At the r²SCAN+rVV10 level, C₁₃H₁₁CuN₃O₆ (space group P1̄) shows a net magnetic moment μ of 0.03 μB/atom.